Calculated properties

Crystal; System; Method; Remark; Result
gaseous SiCl(NCO); name: chloro(isocyanato)silicon; G0W0@ωB97X-D3(BJ)//ωB97X-D3(BJ); not checked against measurements; "electron binding energy of occupied level 9, numbered downward from the highest with degenerate levels taken together 20.1 eV; electron binding energy of occupied level 10, numbered downward from the highest with degenerate levels taken together 25.4 eV; electron binding energy of occupied level 11, numbered downward from the highest with degenerate levels taken together 29.4 eV; electron binding energy of occupied level 12, numbered downward from the highest with degenerate levels taken together 34.6 eV"
gaseous GeF4(PH3); name: tetrafluoro(phosphine)germanium; G0W0@ωB97X-D3(BJ)//ωB97X-D3(BJ); not checked against measurements; "electron binding energy of occupied level 9, numbered downward from the highest with degenerate levels taken together 20.1 eV; electron binding energy of occupied level 10, numbered downward from the highest with degenerate levels taken together 22.8 eV; electron binding energy of occupied level 11, numbered downward from the highest with degenerate levels taken together 36.4 eV; electron binding energy of occupied level 12, numbered downward from the highest with degenerate levels taken together 37.3 eV"
gaseous C2HF5; name: pentafluoroethane; G0W0@ωB97X-D3(BJ)//ωB97X-D3(BJ); not checked against measurements; "electron binding energy of occupied level 9, numbered downward from the highest with degenerate levels taken together 21.2 eV; electron binding energy of occupied level 10, numbered downward from the highest with degenerate levels taken together 21.4 eV; electron binding energy of occupied level 11, numbered downward from the highest with degenerate levels taken together 23.5 eV; electron binding energy of occupied level 12, numbered downward from the highest with degenerate levels taken together 26.2 eV; electron binding energy of occupied level 13, numbered downward from the highest with degenerate levels taken together 39.0 eV; electron binding energy of occupied level 15, numbered downward from the highest with degenerate levels taken together 40.4 eV"